First-principles data

Task: estimate the HSE result for a nanosheet of GeBiSbSe4 (remark: doubtful).
Answer: ionization potential (IP) 5.19 eV

Q: What does GGA-PBE give for Sc2AlGaN4 [Cm] (1 + 1 superlattice)?
A: The mh* (harmonic average over directions) is 0.425 m₀.

Q: What does GGA-PBEsol give for GaAlIn2Sb2As2 [Pm, monoclinic] (superlattice, 1/1 stacking)?
A: The formation energy from the elements is -0.17 eV/atom.

Task: estimate the GGA-PBE result for a nanosheet of molybdenum(IV) telluride (MoTe2) (bilayer, one layer rotated by 180°, Te directly above Te).
Answer: ionization potential (IP) 4.80 eV

Q: What does r²SCAN give for Bi2SrBa3 [Immm, orthorhombic]?
A: The electronic density of states near the Fermi level (within about 0.4 eV) is 0.435 states/eV per atom.

Q: What does LDA give for a nanosheet of Ga2TeSe (remark: doubtful)?
A: The ionization potential (IP) is 5.57 eV.

Task: estimate the WC result for Ge2NbSiC2Sn2 [P3m1, trigonal] (superlattice, 1/1 stacking) (remark: doubtful: it includes the strain energy of another functional's geometry).
Answer: formation energy from the elements 0.56 eV/atom

Q: What does PET-OMAD-S (machine-learned potential) give for Hf4CN [I-4m2, tetragonal]?
A: The cell volume per atom is 15.8 A^3/atom.